Computed values

Formula, Symmetry, System, Functional, Remark, net magnetization [μB per atom]
trigonal Mn2Ga2Si, P-3m1, magnetic moments reversed on every other (11-20) plane, mBEEF, -, 0.00
tetragonal Y2Mn3CoGe4, P-4m2, -, PBEsol, -, 0.64
hexagonal TaMnGe, P-62m, -, WC, -, 0.22
NiC2O4, P21/c, -, HSE06, -, 0.00
monoclinic FeCoPd4Ni10, C2/m, -, optB86b-vdW, -, 0.72
cubic VInF3, Pm-3m, -, r2SCAN+rVV10, -, 0.00
orthorhombic Co2PtNi, Amm2, biaxially strained by -3% in the (100) plane, SOGGA, -, 1.13
tetragonal NpCuSbO, P4/nmm, +3.6% shear deformation between [110] and [001], r²SCAN, -, 0.83
orthorhombic NaVF3, Imma, -, r²SCAN, -, 0.60
rhombohedral VSb3S8, R-3m, -, vdW-DF2, -, 0.05
Mn4Se3S, P-43m, -, PBEsol+SOC, not the ground state, 2.40
tetragonal CrCo2Ir2ZnGa2, P4mm, -, HISS, -, 0.98